First-principles data

crystal, system, method, remark, result
Si-O bond breaking by H2O in the water-solvated Si(OSiH3)F2-OSiH3 cluster model of SiO2, "3 further explicit waters, in pure water, an alternative to the lowest path found, associative path", PBE0-D3(BJ)/SMD//B3LYP-D4, this method missed its lab check, activation free energy at 25 °C (largest rise from the reactants or any earlier minimum) 45.7 kJ mol⁻¹
the aqueous oxidation of the Si-H bond of Si(NH2)3-H (a cluster model of hydrogen-rich nitride or polysilazane) by H2O2, "3 further explicit waters, etchant at 1 mol/L, an alternative to the lowest path found, multistep oxidation", ωB97M-V/C-PCM//B3LYP-D4, "this method missed its lab check; the vibrations don't confirm a saddle; probably too high, as this functional overestimates saddles with a long O-O bond", activation free energy at 25 °C (largest rise from the reactants or any earlier minimum) 83.8 kJ mol⁻¹
the aqueous cleavage of the Ge-Ge bond of GeH2(OH)-GeH3 (a cluster model of germanium) by F⁻, "3 further explicit waters, etchant at 1 mol/L, a second alternative to the lowest path found, associative path", ωB97M-V/C-PCM//B3LYP-D4, "this method missed its lab check; rough, as a constrained structure stands in for a saddle; ωB97M-V's barriers for Ge and SiGe are far above those from measured etch rates", activation free energy at 25 °C (largest rise from the reactants or any earlier minimum) 111.8 kJ mol⁻¹
Si–Si bond breaking by HF attack on Si(SiH3)2(OH)-SiH3 in water (cluster model for Si), "2 further explicit waters, etchant at 1 mol/L, associative path", PBE0-D3(BJ)/SMD//B3LYP-D4, this method missed its lab check, activation free energy at 25 °C (largest rise from the reactants or any earlier minimum) 109.2 kJ mol⁻¹; log10(k_Eyring/s⁻¹) per bond at 25 °C with 1 mol/L etchant -6.3
"breaking of the Ti-O bond in a cluster model of TiO2, Ti(OH)3-OTi(OH)3, on reaction with HF in the aqueous phase", "3 further explicit waters, etchant at 1 mol/L, a path on which the metal first binds the new group", PBE0-D3(BJ)/SMD//B3LYP-D4, "this method missed its lab check; the metal has fewer neighbors than in many solids, so may react far more easily than its film; the metal may hold too few waters; ωB97M-V's barriers on metals are below measured ones; forms with a further bridge, which can be much lower, were left out", activation free energy at 25 °C (largest rise from the reactants or any earlier minimum) 42.7 kJ mol⁻¹; log10(k_Eyring/s⁻¹) per bond at 25 °C with 1 mol/L etchant 5.3
Ge-Si bond oxidation in SiGe (modeled as a GeH(SiH3)(OH)-SiH3 cluster) by peracetic acid (PAA) in aqueous solution, "3 further explicit waters, etchant at 1 mol/L, an alternative to the lowest path found, one-step oxidation", LC-ωPBE-D3(BJ)/SMD//B3LYP-D4, this method missed its lab check; ωB97M-V's barriers for Ge and SiGe are far above those from measured etch rates, activation free energy at 25 °C (largest rise from the reactants or any earlier minimum) 99.1 kJ mol⁻¹
the aqueous cleavage of the Si-Sn bond of SiH2(OH)-SnH3 (a cluster model of SiGeSn) by HF, "3 further explicit waters, etchant at 1 mol/L, an alternative to the lowest path found, direct path with no adduct", LC-ωPBE-D3(BJ)/SMD//B3LYP-D4, this method missed its lab check, activation free energy at 25 °C (largest rise from the reactants or any earlier minimum) 65.0 kJ mol⁻¹
the aqueous cleavage of the Si-C bond of Si(CH2SiH3)2(OH)-CH2SiH3 (a cluster model of SiC or SiCO) by HF2⁻, "3 further explicit waters, etchant at 1 mol/L, an alternative to the lowest path found, dissociative path", ωB97M-V/SMD//B3LYP-D4, "this method missed its lab check; rough, as a constrained structure stands in for a saddle", activation free energy at 25 °C (largest rise from the reactants or any earlier minimum) 169.8 kJ mol⁻¹
the aqueous cleavage of the Si-O bond of SiF3-OPO(OH)2 (a cluster model of phosphosilicate glass) by water, "3 further explicit waters, in pure water, associative path", ωB97M-V/SMD//B3LYP-D4, this method missed its lab check, activation free energy at 25 °C (largest rise from the reactants or any earlier minimum) 16.0 kJ mol⁻¹; common logarithm of the transition-state theory (TST) rate per bond per second in pure water at 25 °C 10.0
two-HF pathway for Ge–Si cleavage in the Ge(SiH3)(OH)2-SiH3 model of SiGe in aqueous solution, "3 further explicit waters, etchant at 1 mol/L, its parts already together, direct path with no adduct", LC-ωPBE-D3(BJ)/SMD//B3LYP-D4, this method missed its lab check; ωB97M-V's barriers for Ge and SiGe are far above those from measured etch rates, activation free energy at 25 °C (largest rise from the reactants or any earlier minimum) 166.7 kJ mol⁻¹; log10 of the per-bond transition state theory rate in s⁻¹ at 25 °C with 1 M preformed etchant complex -16.4
cleavage of the Si–O bond by aqueous F⁻ in the SiF3-OSiF3 cluster model of SiO2, "3 further explicit waters, etchant at 1 mol/L, associative path", ωB97M-V/C-PCM//B3LYP-D4, this method missed its lab check, activation free energy at 25 °C (largest rise from the reactants or any earlier minimum) 41.3 kJ mol⁻¹; log10(k_Eyring/s⁻¹) per bond at 25 °C with 1 mol/L etchant 5.6
silicon–chlorine bond scission in Si(OH)3-Cl on reaction with HF2⁻ under aqueous conditions, "3 further explicit waters, etchant at 1 mol/L, associative path", LC-ωPBE-D3(BJ)/SMD//B3LYP-D4, this method missed its lab check, activation free energy at 25 °C (largest rise from the reactants or any earlier minimum) 38.2 kJ mol⁻¹; log10(k_Eyring/s⁻¹) per bond at 25 °C with 1 mol/L etchant 6.1
the aqueous cleavage of the Si-Si bond of SiH2(SiH3)-SiH3 (a cluster model of silicon) by water (helped by F⁻), "3 further explicit waters, etchant at 1 mol/L, direct path with no adduct", ωB97M-V/SMD//B3LYP-D4, "this method missed its lab check; rough, as its top isn't a saddle", activation free energy at 25 °C (largest rise from the reactants or any earlier minimum) 109.6 kJ mol⁻¹; log10(k_Eyring/s⁻¹) per bond at 25 °C with 1 mol/L etchant -6.4; log_10 of the per-bond second-order Eyring rate constant (M⁻¹ s⁻¹) at 25 °C in the dilute limit -6.4
wet-etch step in which aqueous OH⁻ breaks the Ga-As bond of the GaAs cluster model Ga(OH)2(H2O)-AsH2, "1 further explicit water, etchant at 1 mol/L, an alternative to the lowest path found, hydrolysis", r2SCAN-D4/SMD//B3LYP-D4, "this method missed its lab check; the metal has fewer neighbors than in many solids, so may react far more easily than its film; the metal may hold too few waters; with so few waters the separated reactants lie too high, so the etchant seems too reactive; ωB97M-V's barriers on metals are below measured ones", activation free energy at 25 °C (largest rise from the reactants or any earlier minimum) 115.5 kJ mol⁻¹
"aqueous cleavage of the Zn-O bond of Zn(OH)(H2O)2-OIn(OH)2(H2O) (a cluster model of an oxide of In, Ga, Zn or Sn, such as IGZO or ITO) by HF with H3O⁺", "3 further explicit waters, etchant at 1 mol/L, its parts already together, a path on which the metal first binds the new group", LC-ωPBE-D3(BJ)/SMD//B3LYP-D4, "this method missed its lab check; the metal has fewer neighbors than in many solids, so may react far more easily than its film; the metal may hold too few waters; ωB97M-V's barriers on metals are below measured ones; forms with a further bridge, which can be much lower, were left out", activation free energy at 25 °C (largest rise from the reactants or any earlier minimum) 43.3 kJ mol⁻¹; log10 of the per-bond transition state theory rate in s⁻¹ at 25 °C with 1 M preformed etchant complex 5.2
H2SO4-promoted Si–N hydrolysis of the silicon nitride model cluster Si(NH2)3-NHSiH3 in water, "3 further explicit waters, etchant at 1 mol/L, its parts already together, an alternative to the lowest path found, associative path", r2SCAN-D4/SMD//B3LYP-D4, "this method missed its lab check; rough, as a constrained structure stands in for a saddle; ωB97M-V's Si-N barriers are far below those from measured etch rates", activation free energy at 25 °C (largest rise from the reactants or any earlier minimum) 48.0 kJ mol⁻¹